DFT results

Q: What does r2SCAN give for Ru substituting for Cu in stannite Cu2HgSiTe4 (I-42m) (1 in 8)?
A: The cell parameter a is 6.213 angstrom, the unit-cell parameter c is 11.66 angstrom, the average nearest-neighbor distance at the 4-coordinate dopant site is 2.544 angstrom and the change in cell volume per atom is 0.392 %.

Task: estimate the r2SCAN result for Cd substituting for Ga in BaSr2GaO4F (I4/mcm) (1 in 4).
Answer: cell parameter a 6.904 angstrom, unit-cell parameter c 11.67 angstrom, average nearest-neighbor distance at the 4-coordinate dopant site 2.085 angstrom and change in cell volume per atom 2.106 %

Task: estimate the HSE06 result for monoclinic AuO (P2₁/c, #14).
Answer: cell parameter a 5.894 angstrom, b 3.867 angstrom and unit-cell parameter c 5.582 angstrom

Task: estimate the r2SCAN result for Si replacing Al in tetragonal Cu₂ZnAlSe₄ (I-42m, #121) (1/4 substitution).
Answer: cell parameter a 5.520 angstrom, unit-cell parameter c 11.28 angstrom, average nearest-neighbor distance at the 4-coordinate dopant site 2.323 angstrom and change in cell volume per atom -0.450 %

Q: What does r2SCAN give for LiSeAsS (Cm)?
A: The cell parameter a is 5.453 angstrom, the b is 5.356 angstrom, the unit-cell parameter c is 5.649 angstrom and the β angle of the conventional unit cell is 93.58 °.

Task: estimate the PBEsol result for C replacing N in triclinic CsH₂N (P1, #1) (1/8 substitution).
Answer: cell parameter a 4.219 angstrom, b 4.544 angstrom, unit-cell parameter c 4.580 angstrom, average nearest-neighbor distance at the 2-coordinate dopant site 1.128 angstrom and change in cell volume per atom 1.725 %

Q: What does PBEsol give for a (010) film of Ti3V2C5 (about 8 Å thick)?
A: The cell parameter a is 6.667 angstrom, the b is 9.433 angstrom, the mean NN distance is 2.042 angstrom and the vertical height h between the lowest and highest atoms is 6.412 angstrom.

Task: estimate the PBEsol result for Al replacing Ga in orthorhombic Sc₅Ga₂Te (Fmmm, #69) (1/8 substitution).
Answer: cell parameter a 10.48 angstrom, b 10.42 angstrom, unit-cell parameter c 12.16 angstrom, average nearest-neighbor distance at the 9-coordinate dopant site 2.837 angstrom and change in cell volume per atom 0.224 %

Task: estimate the r2SCAN result for ScZr4Ni5Sn5 (R3m).
Answer: cell parameter a 4.324 angstrom and unit-cell parameter c 53.07 angstrom

Q: What does HSE06 give for CsCaI3 (Cm)?
A: The cell parameter a is 16.15 angstrom, the b is 14.06 angstrom and the unit-cell parameter c is 12.04 angstrom.

Q: What does r2SCAN give for InGa4As2Sb3 (Cm)?
A: The cell parameter a is 7.388 angstrom, the b is 21.35 angstrom and the unit-cell parameter c is 4.255 angstrom.

Q: What does r2SCAN give for Al replacing Sn in stannite Cu₂HgSnSe₄ (I-42m, #121) (1/4 substitution)?
A: The cell parameter a is 5.811 angstrom, the unit-cell parameter c is 11.48 angstrom, the average nearest-neighbor distance at the 4-coordinate dopant site is 2.414 angstrom and the change in cell volume per atom is -1.866 %.